Calculated properties

[PBE] CrHf2N3 (space group No. 164), biaxially strained by +4.5% in the (0001) plane (remark: doubtful): unit cell dimension c = 7.126 angstrom, shortest center-to-vertex distance in the Hf coordination polyhedron = 2.233 angstrom
[LDA] wurtzite gallium nitride (space group No. 186), under biaxial strain of +3% in the (0001) plane, other dimensions fixed: orientationally averaged effective hole mass (harmonic average) = 0.346 mₑ, strain energy = 28.27 meV atom⁻¹, direction-averaged in-plane stress σip (positive for tension) = 12.61 GPa; vs observed: unstrained GaN (P63mc): hole mass 0.6 m_e (density-of-states)